Computed values

Formula & Space group & Theory & Result \\
\hline
CaAgF$_4$ (calcium silver fluoride) & I4$_1$/a, no. 88 & hybrid DFT (HSE06) & computed smallest direct gap 3.10 eV \\
Cs2RbGa9 & I-4m2 & DFT (r2SCAN) & E above hull 0.0 meV per atom; atomization energy per atom 2.53 eV atom⁻¹; mass density 5.30 g cm⁻³ \\
Gd-Bi compound Gd$_5$Bi$_3$ & Pnma, no. 62 & r2SCAN+rVV10 & average volume of gadolinium atoms by Bader partitioning 23.2 Å3; average volume of bismuth atoms by Bader partitioning 41.4 Å3 \\
HfZr$_2$Ni$_3$PdAs$_4$ & Pm, no. 6 & DFT (r2SCAN) & bulk modulus B$_0$ 143 GPa \\
SrAg$_4$As$_2$ (strontium silver arsenide) & P4$_2$/mnm, no. 136 & DFT (r2SCAN) & C$_{11}$ 111 GPa; C$_{12}$ 54.7 GPa; C$_{13}$ 54.6 GPa; C$_{33}$ 119 GPa; C$_{44}$ 31.9 GPa; C$_{66}$ 28.3 GPa \\
Ba-Sr-Rh-Au compound Ba$_6$Sr$_2$RhAu & Fm$\bar{3}$m, no. 225 & DFT (r2SCAN) & modulus of rigidity 9.0 GPa; Young's modulus 22.7 GPa; lateral contraction ratio ν 0.27; mass density 4.12 g cm⁻³; bulk modulus 16.2 GPa; elastic anisotropy (universal index) 0.06 \\
Ca-Ag-Sn compound Ca$_3$Ag$_3$Sn & C2/m, no. 12 & DFT (r2SCAN) & N(E$_F$) with SOC 0.48 per eV per atom \\
Ba2CuIn4Ga3 & P-4m2 & DFT (r2SCAN) & Drude plasma energy ħΩ_p 3.82 eV; RMS Fermi velocity 6.35 ×10⁵ m/s; resistivity–mean free path product (ρλ) 22.5 ×10⁻¹⁶ Ω m²; smallest principal plasma frequency 2.84 eV; maximum plasma frequency 4.23 eV; ρ$_{0λ}$ along the best axis 18.3 ×10⁻¹⁶ Ω m² \\
Mg-Rh-In compound MgRh$_3$In$_2$ & P4/mmm, no. 123 & DFT (r2SCAN) & CIE 1976 lightness 78; CIELAB red-green coordinate a* 0.00; CIE 1976 b* coordinate 3; chroma (C*$_{ab}$) 3 \\
Y-Cu-Zn compound Y$_5$Cu$_2$Zn & I4/mcm, no. 140 & DFT (r2SCAN) & local magnetic moment on Zn 0.04 μ_B \\
La-Mg-Ni compound LaMgNi$_4$ & F$\bar{4}$3m, no. 216 & DFT (r2SCAN) & absorptive part of the interband relative permittivity at 3 eV 11; absorptive part of the interband relative permittivity at 5 eV 10 \\
CuRh(SO$_4$)$_2$ & C2/m, no. 12 & DFT (r2SCAN) & C$_{11}$ 117 GPa; C$_{12}$ 50.5 GPa; C$_{13}$ 32.6 GPa; C$_{22}$ 181 GPa; C$_{23}$ 73.9 GPa; C$_{33}$ 86.8 GPa \\
RbLi₂PuCl₆ & R3̄, rhombohedral & r2SCAN+U & magnetization 0.19 T \\
MgV$_6$O$_5$F$_{19}$ & P1, no. 1 & r2SCAN+U+rVV10 & effective mass of holes at 3° to the b-axis 4.7 m_e; m$_h$* (3° from a) 24 m_e \\
CsCuScBr$_6$ (cesium copper scandium bromide) & P1, no. 1 & r2SCAN+rVV10 & magnetic moment 0.11 μ_B/atom \\
BaZrN$_2$ (barium zirconium nitride) & I$\bar{4}$2d, no. 122 & r2SCAN shifted to the HSE06 gap & n(E ⊥ c) at 589 nm 2.66; n$_c$(589 nm) 2.53 \\